{"formula": "gas-phase reaction IrCp(CO)(N2) → IrCp(CO) + N2", "xc": "ωB97M-V//PBE0-D3(BJ)", "remark": "not checked against measurements; a ground state's spin is unsure", "bond dissociation enthalpy at 298 K [kJ/mol]": 118.3, "free energy change ΔG for the reaction at 298 K, 1 bar [kJ/mol]": 72, "free energy change ΔG for the reaction at 500 K, 1 bar [kJ/mol]": 40, "free energy change ΔG for the reaction at 700 K, 1 bar [kJ/mol]": 9}